First-principles data

| Compound | Space group | Theory | Result |
|---|---|---|---|
| Ga2Se5 | C2/m, monoclinic | r²SCAN+rVV10 | K/μ 1.49; longitudinal sound velocity 2.98 km/s; transverse speed of sound 1.77 km/s; average acoustic velocity 1.96 km/s; ΘD 200 K; amorphous limit of the lattice thermal conductivity 0.43 W m-1 K-1 |
| Mn2Pd6Sn | P-1, triclinic | DFT (r2SCAN) | tin 5p occupation number per atom 2.7; occupied Sn 5p band center relative to the Fermi level -4.11 eV |
| Nb2PtGa | Pmmm, orthorhombic | DFT (r2SCAN) | average Bader volume per Nb atom 14.5 Å³; average Bader volume per Pt atom 20.6 Å³; average Bader volume per Ga atom 15.4 Å³ |
| Y4Sb3Te | Pm-3m, cubic | r²SCAN+rVV10 | average Y Bader charge 1.72 e; average Sb Bader charge -1.80 e; average Te Bader charge -1.49 e |
| Cr2MnFeAl2 | P4mm, tetragonal | DFT (r2SCAN) | N(EF) 0.44 per eV per atom |
| Tl6CoCl8 | R-3m | r²SCAN+U+rVV10 | DOS-weighted average of E − E_VBM over occupied Cl 3p states -2.34 eV |
| Rb2PdMoS4 | Fddd | r²SCAN+rVV10 | magnitude of CQ(Mo) 4.60 MHz; highest-frequency Mo NQR line 1.38 MHz; electric field gradient Vzz at S -4.42 ×10²¹ V/m²; ηQ(S) 0.61; magnitude of CQ(S) 7.42 MHz; highest-frequency S NQR line 3.93 MHz |
| SrAc2H4S2 | I4/mmm | hybrid DFT (HSE06) | theoretical minimum direct band gap 2.86 eV; theoretical electronic band gap Eg with SOC included 2.23 eV; theoretical direct gap Eg,dir with spin-orbit coupling included 2.84 eV |
| Mg2Am3Sb3O14 | R-3m, rhombohedral | DFT (r2SCAN) | electron effective mass in the ab plane 7.1 m_0; c-axis electron effective mass 4.6 m_0 |
| CsMoP2O7 | P2_1/c, monoclinic | r²SCAN+U | ΔEf -2.48 eV atom⁻¹ |
| LaNi2B2 | C2/c, monoclinic | DFT (r2SCAN) | boron 2p occupation number per atom 2.6; occupied B 2p band center relative to the Fermi level -3.83 eV |
| CaMg14FeO16 | P4/mmm | r²SCAN+U shifted to the HSE06 gap | long-wavelength refractive index 1.76; clamped-ion dielectric permittivity ε(∞) 3.09; index of refraction at 589 nm 1.78; double refraction at long wavelengths 0.013; birefringence value (Δn) at λ = 589 nm 0.015; Abbe number 50 |
| Na2Y2B2TeO10 | P2_1/c, monoclinic | DFT (r2SCAN) | hole band mass in a direction inclined at 3° to [100] 7.5 m_0; b-axis hole effective mass 27 m_0; effective mass of holes at 3° to the ab-plane normal 37 m_0 |
| HfNbSi2 | Pmc21 | DFT (r2SCAN) | magnitude of CQ(Nb) 28.8 MHz; highest-frequency Nb NQR line 4.64 MHz |
| Bi2O2(SO3) | P1, triclinic | DFT (r2SCAN) | single-crystal elastic constant C11 108 GPa; single-crystal elastic constant C12 26.6 GPa; single-crystal elastic constant C13 26.7 GPa; single-crystal elastic constant C22 83.7 GPa; single-crystal elastic constant C23 38.0 GPa; single-crystal elastic constant C33 87.5 GPa |
| Rb3Ca2PaO6 | C2/m | r²SCAN shifted to the HSE06 gap | long-wavelength refractive index 1.79; clamped-ion dielectric permittivity ε(∞) 3.19; index of refraction at 589 nm 1.81; double refraction at long wavelengths 0.039; birefringence value (Δn) at λ = 589 nm 0.041; Abbe number 46 |